crystal; symmetry; theory; result
CaNiRuAs₂; No. 119; r2SCAN meta-GGA; "ε_1 at 633 nm -0.18; imaginary dielectric function ε_2(633 nm) 15"
Sc₁₂Ni₆Al; No. 204; r2SCAN meta-GGA; "d ln μ/d ln V of the magnetic moment μ 0.59; incompressibility K 81.3 GPa"